With DFT-PBEsol, we obtain for lanthanum orthoantimonate in Cmmm, no. 65 (remark: doubtful) an orientationally averaged electronic relative permittivity ε<sub>r</sub>,∞ of 4.428 and a polarization-averaged long-wavelength refractive index of 2.104.
With DFT-r2SCAN, we obtain for TiCrNiAl in F-43m, no. 216 ([001] axis strained uniaxially by -1.2%) a net magnetic moment μ of 1.25 μB per atom.